hexagonal ZrCo6Si2Ge4 (space group P-6m2) by MACE-MPA-0 (machine-learned potential) → average volume per atom 13.0 Å3/atom
tetragonal ordered In0.5Al0.5N (space group P4/mmm) by PET-OMat-S (machine-learned potential) → c44 165.3 GPa